First-principles data

According to ωB97M-V//ωB97X-D3(BJ), gaseous HfFCl (name: chlorofluorohafnium) (remark: not checked against measurements) has an IP_vert of 8.08 eV, an adiabatic ionization potential of 7.66 eV, an E(neutral) − E(anion) with both at the neutral equilibrium geometry of 0.94 eV and an electron affinity E(optimized neutral) − E(optimized anion) of 1.11 eV.